Calculations on Ge2SiP3 (C2/m, monoclinic) with r2SCAN+D4 yield a G of 26 GPa and a Young modulus of 61 GPa.
With r2SCAN+rVV10, we obtain for Ba3Ge2P4 (P21/c, monoclinic) a G of 27 GPa and a Young modulus of 68 GPa.
With r2SCAN+U, we obtain for Ba8Mn8O21 (Pm, monoclinic) a G of 63 GPa and a Young modulus of 158 GPa.
With r2SCAN+rVV10, we obtain for InGaAlSb3 (Imm2) a G of 29 GPa and a Young modulus of 73 GPa.
With r2SCAN, we obtain for ScZr4N5 (I4/m, tetragonal) a G of 167 GPa and a Young modulus of 411 GPa.
Calculations on Sr3HgN (Pm-3m, cubic) with r2SCAN yield a G of 33 GPa and a Young modulus of 79 GPa.
Calculations on Ba5SiI4 (I4/m, tetragonal) with r2SCAN yield a G of 11 GPa and a Young modulus of 30 GPa.
With r2SCAN, we obtain for Th3HgC (Pm-3m, cubic) a G of 51 GPa and a Young modulus of 130 GPa.